First-principles data

crystal & symmetry & system & method & volume [Å³/atom] \\
\hline
ZrHfCo₄Si₄ & C2/m, No. 12 & -1% axial strain in the [100] direction & PBEsol & 13.1 \\
W2MoO9 & P4/mmm & at 5 GPa & PBE & 13.7 \\
AlGaAsSb & Pmm2, No. 25 & - & PBE & 27.0 \\
CdZn₂CuO₄ & Pm, No. 6 & - & SevenNet-0 (machine-learned potential) & 13.3 \\